First-principles data

Formula & System & Theory & Remark & Result \\
\hline
bare W(110) & C atom (in C8H13Pt; bonded to 3 H and Pt) of reacted Pt(MeCp)Me3 (split into C8H13Pt (on W) and CH3 (on W)), coverage 0.88 per nm² & r²SCAN+rVV10 & other products may be lower & bond length C-H 1.09 Å; bond length C-Pt 2.15 Å; height above the adsorbate-free surface's top heavy atom 3.8 Å \\
bare m-HfO$_{2}$(001) with adsorbed TiCl$_{4}$ & coverage 0.95 per nm², reacted: split into TiCl3 (on Hf and O) and Cl (on Hf), 1 Ti-Cl bond opened & HSE06-D3//r²SCAN+rVV10 & not checked against measurements; the surface is metastable, as it has a lower form; other products may be lower & reactive adsorption energy from the gas (negative if exothermic) -4.56 eV \\
SiO$_{2}$/Si$_{3}$N$_{4}$ & Si atom (bonded to 3 O at 1.62 to 1.67 Å and 1 Si at 2.35 Å; 1.4 Å from the defect's centre; 3.1 Å into the amorphous SiO2 from the interface) at an O vacancy (charge 0; 4.0 Å into the amorphous SiO2 from the interface) in a stack & r²SCAN ΔSCF on HSE06 geometries & atoms' shifts narrowly missed their lab check; one small model of the interface; the frozen core made Si's shifts 12% too large in test molecules; includes this model's interface dipole & core-level Si 2p binding-energy shift (relative to the mean line inside the amorphous Si3N4 without the defect) 0.78 eV \\
formation of cyclo[C(C)CHCHC(CC)CHCH]* and H* from cyclo[C(CC)CHCHC(CH)CHCH]* on the Ru(0001) facet & - & RPBE//rev-vdW-DF2 & - & activation barrier from the adsorbed reactant 0.61 eV \\